Within ωB97X-D3(BJ), gaseous MnCp(CO)2(PF3)⁻ (doublet, anion of: dicarbonyl(cyclopentadienyl)(trifluorophosphine)manganese) is found to have a cyclopentadienyl–manganese–phosphorus angle of 119 deg.